First-principles data

1. a-Si3N4 with 4.3 NH2/nm² and 4.3 NH/nm², etch step (*N)3SiF + HF(g) → (*N)2SiF2 + *NH (HF breaking the Si-N back bond), Si site with initial bond lengths Si-F 1.60 Å and Si-N 1.73, 1.76, 1.78 Å, breaking the 1.78 Å bond, 1.16 nm² cell: transition-state theory on r²SCAN+rVV10 (remark: this method missed its lab check on barriers; its edge-sharing tetrahedra may be unusually reactive; one patch of a glass that a learned potential made; one site of one small amorphous model; the surface is metastable, as it has a lower form) log₁₀[r(1 Torr, 250 °C)/s⁻¹] for reaction from the gas phase (r per free site) -1.1, log₁₀[r(1 Torr, 600 °C)/s⁻¹] for reaction from the gas phase (r per free site) 0.3, log10 of the elementary-step rate constant in s⁻¹ from the adsorbed state at T = 25 °C -6.7, log10 of the elementary-step rate constant in s⁻¹ from the adsorbed state at T = 250 °C 1.4, log10 of the elementary-step rate constant in s⁻¹ from the adsorbed state at T = 600 °C 5.7
2. 4H-SiC(0001) covered with H, reaction CH4(g) + H* → CH3* + H2(g) (exchange with a surface group; the two bonds swap partners) at a surface Si atom, surface cell area 0.98 nm²: transition-state theory on r²SCAN+rVV10 (remark: not checked against measurements) log10 of the gas-surface reaction rate in s⁻¹ per free site at a reactant gas pressure of 1 Torr and 1100 °C -8.5, log10 of the gas-surface reaction rate in s⁻¹ per free site at a reactant gas pressure of 1 Torr and 1350 °C -6.6, log10 of the gas-surface reaction rate in s⁻¹ per free site at a reactant gas pressure of 1 Torr and 1600 °C -5.1
3. low-cristobalite SiO2(101) with 4.9 single silanol groups per square nanometre, reaction O-Hf(NEtMe)3* + H2 → O-HfH(NEtMe)2* + HNEtMe (co-reactant's ligand exchange; following O-H* + Hf(NEtMe)4 → O-Hf(NEtMe)3* + HNEtMe; the grafted Hf is bonded to one O and one OH of the surface), surface cell area 1.63 nm²: transition-state theory on r²SCAN+rVV10 (remark: this method missed its lab check on barriers; a lower path may exist; the products lie above the transition state) log10 of the gas-surface reaction rate in s⁻¹ per free site at a reactant gas pressure of 1 Torr and 100 °C -10.0, log10 of the gas-surface reaction rate in s⁻¹ per free site at a reactant gas pressure of 1 Torr and 200 °C -7.1, log10 of the gas-surface reaction rate in s⁻¹ per free site at a reactant gas pressure of 1 Torr and 300 °C -5.3, log10 of the gas-surface reaction rate in s⁻¹ per free site at a reactant gas pressure of 1 Torr and 400 °C -4.0
4. Si(100)-(2×1), with one H on each dimer atom, etch step Br2(g) → Br (on its neighbour Si) + Br (on the site's own Si), with the surface's Si-Si parted (the first reaction of Br2 near the Si-Si back bond of (*Si)2(*SiH)SiH), 1.18 nm² cell: transition-state theory on RPBE//r²SCAN+rVV10 (remark: r2SCAN+rVV10 missed its lab check on barriers; another bond may react more easily) log10 of the rate of passing over the activation barrier in s⁻¹ per available site, gas reactant at 1 Torr, 25 °C -7.1, log10 of the rate of passing over the activation barrier in s⁻¹ per available site, gas reactant at 1 Torr, 250 °C -3.1, log10 of the rate of passing over the activation barrier in s⁻¹ per available site, gas reactant at 1 Torr, 600 °C -0.8